DFT results

| crystal | space group | method | net spin moment [μB per atom] |
|---|---|---|---|
| Zr3BN5 | Pbam | r2SCAN | 0.00 |
| Ru3Bi5 | P-1 | r2SCAN+rVV10 | 0.00 |